1. loss of one F atom from adsorbed PF₃ to the Pt(111) surface, leaving PF₂* and F*: optB88-vdW//rev-vdW-DF2 (remark: not checked against measurements) energy of reaction with all species adsorbed separately 1.03 eV
2. SiH₂OC(CF₃)(CHC(CF₃)(O))* → hfac* + SiH₂* on Ir(100), hfac: hexafluoroacetylacetonate: rev-vdW-DF2 (remark: not checked against measurements) energy of reaction with all species adsorbed separately -0.18 eV
3. α-quartz SiO₂(0001) with 9.7 OH per nm², all in geminal Si(OH)2 pairs, etch step (*O)SiF3 + HF(g) + NH3(g) → *OH + NH3(g) + SiF4(g) (HF breaking the last Si-O back bond, with NH3 as the proton's relay; once the site has reacted with 1 HF), 1.44 nm² cell: r2SCAN+rVV10 (remark: not checked against measurements) reaction energy ΔE = E(separated products) − E(separated reactants) -0.22 eV, reaction energy from the separated reactants to the adsorbed products, before desorption -1.46 eV, desorption energy of the two gaseous products together 1.24 eV
4. reaction Al(C2H5)2(EtCp)* → Al(C2H5)(EtCp)* + C2H5* on Al/Ru-terminated RuAl(110): r2SCAN+rVV10//rev-vdW-DF2 (remark: this method puts whole depositions too far uphill; an adsorbate's ring lies on the surface, and has nearly left its metal; the slab's lower magnetic state isn't used) energy of reaction with all species adsorbed separately -0.26 eV
5. reaction Ni(tmeda)Cl2* → Ni(CH3N(CH2)CH2CH2N(CH3)CH3)Cl2* + H* on Al/Ni-terminated NiAl(110), tmeda: tetramethylethylenediamine: rev-vdW-DF2 (remark: this method puts whole depositions too far uphill) energy of reaction with all species adsorbed separately -0.36 eV
6. the reaction CH3CH2O* → CH3CHO* + H* on Ni(111): r2SCAN+rVV10//rev-vdW-DF2 (remark: not checked against measurements) energy of reaction with all species adsorbed separately 0.37 eV
7. AlH(CH₃)₂(ads) → Al(CH₃)₂(ads) + H(ads) on Al₃Ta(110) (Al termination, Al precoverage 17.2 nm⁻²), 1.4 nm² cell: RPBE//rev-vdW-DF2 (remark: this method puts whole depositions too far uphill) energy of reaction with all species adsorbed separately 0.14 eV
8. amorphous TiSi₂O₆ network, reaction Ti-O + NH3 → Ti-NH2 + H-O of one molecule with one Ti-O bond, at one 1.93 Å bond picked as typical, with the attacked Ti bonded to 5 O, and the leaving O to 3 Ti at angles of 92° and 128° to the bond: r2SCAN+rVV10 (remark: this method missed its lab check on reaction energies; a learned potential made the glass; other bonds change too; the search is unsure in glasses with a metal) reaction energy relative to the gas-phase molecule and the pristine glass (negative = exothermic) 0.28 eV
9. hydrogen-free silicon oxycarbide glass with 9 atomic percent carbon (simulated as Si₄₂C₁₀O₆₄), reaction Si-C + HBr → Si-Br + H-C of one molecule with one Si-C bond, mean over 3 typical bonds: PBE0-D3(BJ) on r2SCAN+rVV10 geometries (remark: the same calculation in r2SCAN+rVV10 missed its lab check on reaction energies; the glass is a bond-switching model) reaction energy relative to the gas-phase molecule and the pristine glass (negative = exothermic) 1.12 eV
10. the reaction Hf(N(CH3)2)2(NH2)(Cp)* → Hf(N(CH3)2)(NH2)(Cp)* + N(CH3)2* on Hf/N-terminated HfN(100): r2SCAN+rVV10//rev-vdW-DF2 (remark: this method puts whole depositions too far uphill) energy of reaction with all species adsorbed separately -0.13 eV
11. fluorinated m-HfO₂(1̄11) with 18.3 F/nm², ligand transfer F* + CH3COOH → CH3COO* + HF, which hands CH3COO to a top Hf atom (originally bonded to 5 F and 3 O), 1.31 nm² cell: HSE06-D3(BJ)//r2SCAN+rVV10 (remark: not checked against measurements; other bonds change too; the starting site has a lower form; the surface is metastable, as it has a lower form) reaction energy from the separated reactants to the adsorbed products, before desorption -0.54 eV
12. surface reaction Zr(CH₃O)(CH₃)(a) → Zr(CH₃)(a) + CH₃O(a) on ZrSi₂(021) terminated by Si (cell with c < a < b): r2SCAN+rVV10//rev-vdW-DF2 (remark: this method puts whole depositions too far uphill) energy of reaction with all species adsorbed separately 0.07 eV